crystal	symmetry	case	method	remark	result
Li2HgGeS3Se	Cc	-	DFT (PBEsol)	-	energy relative to the ordered Cm structure 5.073 meV/atom
intermetallic Ta₂Co₃Al₃	P4mm, No. 99	-	GAM	-	density of states within about 0.2 eV of the Fermi energy 0.700 states/eV per atom
Li₁₂As₂BiP	Imm2, No. 44	under uniaxial strain of -1.2% in the [010] direction	PBEsol+D3(BJ)	doubtful: the gap is so narrow that the bands may be inverted	directional harmonic mean hole mass ⟨1/mh*⟩⁻¹ 0.389 m0
Au₄B (gold boride)	R3̄m, No. 166	(0001) biaxial strain, ε = -2.4%	MS-B86bl	-	density of states within about 0.2 eV of the Fermi energy 0.354 states/eV per atom
intermetallic NiAg₂Cu₂Ir₂	P1, No. 1	P1 ordering, 68% unlike pairs	WC	doubtful: it includes the strain energy of another functional's geometry	total energy with respect to the Cm configuration with 82% unlike-atom pairs -24.56 meV/atom
K₂SrNb₂O₇ (potassium strontium niobium oxide)	I4/mmm, No. 139	-	DFT (PBEsol)	-	elastic constant C13 44.64 GPa; elastic constant C33 136.6 GPa; elastic constant C44 33.29 GPa; Poisson's ratio (Voigt–Reuss–Hill average) 0.263; longitudinal wave speed cL in a polycrystal 6.330 km/s; polycrystalline transverse sound velocity 3.587 km/s
Mg2YAsO6	R3	R3 order with 100% unlike pairs	DD-RSH-CAM	-	calculated band gap Eg 7.41 eV
intermetallic Sc₅Rh₄Pd	P4/mmm, No. 123	with the lattice vectors of Sc₅Co₄Pd	r2SCAN meta-GGA	-	average nearest-neighbor distance ⟨dNN⟩ 2.714 Å; ⟨d⟩ from the Rh site to its 8 NNs 2.714 Å
C₄H₅N₃Se	P1̄, No. 2	-	rVV10	-	formation enthalpy 0.00 eV/atom
Ba2VO3	C2/m	-	HISS	-	average volume per atom 16.4 Å³/atom
CoNiCu3	Imm2	-	DFT-LDA	-	density of states within about 0.2 eV of the Fermi energy 1.017 states/eV per atom; spin polarization ratio near the Fermi energy -59.99 %; largest local spin magnetic moment μ_spin 1.469 μ_B
NaAg3HfS4	Ima2	-	r2SCAN meta-GGA	-	directional harmonic mean hole mass ⟨1/mh*⟩⁻¹ 1.389 m0; energy relative to the ordered P4̄3m structure 74.05 meV/atom